First-principles data

When a Ga-vacancy complex in diamond-cubic germanium (Fd-3m) (at the measured lattice, charge 0, spin 1/2, about Cs symmetry, nucleus: Ge with 3 Ge at 2.47 to 2.48 Å, with the most spin) is calculated with hybrid DFT (HSE06) (remark: sensitive to the k-mesh; rough, as it's sensitive to the k-mesh; the isotropic part lacks core polarization), the ⁷³Ge Fermi contact hyperfine interaction is -195 MHz and the ⁷³Ge axial hyperfine parameter b (defined by A∥ = a + 2b) is -17.3 MHz.
When N on O's site next to a vacancy of O in rutile GeO2 (P42/mnm) (charge 0, spin 1/2, about C2v symmetry, nucleus: Ge with 1 N at 1.88 Å and 5 O at 1.90 to 1.98 Å, 6.25 Å from the atom with the most spin) is calculated with r2SCAN on HSE06 geometries (remark: this charge is never the stable one; the isotropic part lacks core polarization), the ⁷³Ge Fermi contact hyperfine interaction is -67.2 MHz and the ⁷³Ge axial hyperfine parameter b (defined by A∥ = a + 2b) is -1.51 MHz.
When Si-site Hg in zinc-blende SiGe (an ordered alloy, charge -1, spin 1/2, about Cs symmetry, nucleus: Ge with 3 Si at 2.36 to 2.39 Å and 1 Hg at 2.51 Å, 4.1 Å from the atom with the most spin, mean of 2 alike) is calculated with hybrid DFT (HSE06) (remark: sensitive to the k-mesh; the isotropic part lacks core polarization), the ⁷³Ge Fermi contact hyperfine interaction is -3.39 MHz and the ⁷³Ge axial hyperfine parameter b (defined by A∥ = a + 2b) is -2.17 MHz.